Simulation summary

| compound | space group | case | method | strain normal to the (0001) plane [%] |
|---|---|---|---|---|
| In7Te10 | R32 | +1.5% biaxial strain parallel to (0001) | r2SCAN meta-GGA | -0.566 |
| UBi2O6 | P-3m1 | +0.5% biaxial strain in the (0001) plane | r2SCAN meta-GGA | -0.513 |
| YCuO3 | R-3c | +1.6% biaxial strain in the (0001) plane | r2SCAN meta-GGA | -1.457 |
| Mn5CoNi | R3m | +2% biaxial strain in the (0001) plane | r2SCAN meta-GGA | -1.143 |